Computed values

formula; theory; remark; clamped-ion relative permittivity; static dielectric constant
melt-quenched amorphous (HfO2)0.611(TiO2)0.221(SiO2)0.116(Y2O3)0.053; r2SCAN+rVV10; a learned potential made the glass; 4.25; 19.5
melt-quenched amorphous (Ta2O5)0.71(Bi2O3)0.29; r2SCAN+rVV10; a learned potential made the glass; 4.61; 26.2